Computed values

1. reaction MoCp(CO)2(NO)* → MoCp(CO)2* + NO* on Mo(321) precovered with 10.8 H per nm², 1.67 nm² cell: harmonic transition-state theory on RPBE//rev-vdW-DF2 (remark: an adsorbed state may be short-lived; a lower path, on which other bonds change too, may exist; may be too fast, as any rise to the separated fragments isn't counted) log10 k<sub>fwd</sub> (s⁻¹) at 200 °C 4.1, log10 k<sub>fwd</sub> (s⁻¹) at 300 °C 5.7, log10 k<sub>fwd</sub> (s⁻¹) at 400 °C 6.8
2. amorphous In-Ga-Zn oxide (In:Ga:Zn = 2:3:1), O atom (neighbours Ga at 1.90 Å (which has 5 O), Ga at 2.01 Å (5 O), In at 2.17 Å (6 O), Ga at 2.19 Å (5 O); 2.4 Å from the defect) at an O vacancy (charge +2; the missing O was bonded to 1 In and 2 Ga; nearest metals In at 2.1 Å, Ga at 2.3 Å, Ga at 2.5 Å, Ga at 2.6 Å and Ga at 3.5 Å): LAK with a full core hole on r²SCAN geometries (remark: such values missed their lab check; a learned potential made the glass) O K-edge absorption onset shift relative to the same atom without the defect -0.35 eV, O K-edge absorption centroid shift relative to the same atom without the defect 0.14 eV
3. polar orthorhombic (Pca21) Hf0.5Zr0.5O2 with La on 6.25% of the cation sites, Y on 6.25% of the cation sites and compensating vacancies on 3.12% of the O sites, stress-free, one quasi-random Hf14Zr14La2Y2O62 cell, single domain, axis 1 the long one and 3 along the polarization as counted from fluorite: DFT (r2SCAN) (remark: not checked against measurements) d33 -1.1 pm/V, d31 -1.0 pm/V, d32 -2.0 pm/V, d15 1.4 pm/V, d24 9.2 pm/V, effective piezoelectric coefficient d33,f of a clamped film along c -2.12 pm/V
4. the aqueous equilibrium [Zn(C3H4N2)2(H2O)4]²⁺ ⇌ [Zn(C3H4N2)2(OH)(H2O)]⁺ + 2 H2O + H⁺, ligand, in any protonation state: imidazole: r²SCAN-D4/SMD//B3LYP-D4 with no outer waters and a literature proton hydration energy (remark: the same calculation in ωB97M-V/SMD missed its lab check; the method's mean absolute error on like measurements is 4.0 log units) acid ionization constant (pK_a) at 25 °C 5.7
5. hydroxylated monoclinic HfO2(-111), with 2.3 terminal OH and 2.3 bridging OH per nm², reaction O-Ta(NMe2)4* + H2O → O-Ta(NMe2)3(OH)* + HNMe2 (co-reactant's ligand exchange; following O-H* + Ta(NMe2)5 → O-Ta(NMe2)4* + HNMe2; the grafted Ta is bonded to one O and one OH of the surface), 1.31 nm² cell: transition-state theory on r²SCAN+rVV10 (remark: this method missed its lab check on barriers; a barrierless path may exist; the barrier may be largely the molecule's release from another site) base-10 logarithm of the rate constant (s⁻¹) at 400 °C, with the adsorbed state as the initial state 4.5
6. tetragonal PbTiO3 (space group P4mm), Sr on Pb's site, with the pure elements as reservoirs: hybrid DFT (HSE06) (remark: not checked against measurements) E<sub>form</sub> (E<sub>F</sub> at midgap) -4.45 eV, defect charge state q (E<sub>F</sub> at midgap) 0.00 e, formation energy (charge 0, Fermi level at VBM) -4.45 eV
7. SiO<sub>2</sub> on (11-20) 4H-SiC, O atom (bonded to 2 Si at 1.63 to 1.64 Å with an angle of 129°; 2.7 Å from the defect's centre; 0.5 Å into the amorphous SiO2 from the interface) at N on C's site with added H (charge 0; 2.1 Å into the 4H-SiC from the interface) in a stack: r²SCAN ΔSCF on HSE06 geometries (remark: atoms' shifts narrowly missed their lab check; one small model of the interface) O 1s core-level shift relative to the same atom in the defect-free structure 0.24 eV
8. C (carbon) (space group Fd-3m), sulfur–vacancy pair, charge -1, spin 1/2, about D3d symmetry: hybrid DFT (HSE06) total spin population on the C atoms 0.84 electrons, total spin population on the S atoms 0.17 electrons